DFT (PBEsol) predicts that SiGe2N4 (#11) (under biaxial strain of +3% in the (010) plane) (remark: doubtful) has a reciprocal of the direction-averaged inverse hole effective mass of 2.950 m_0.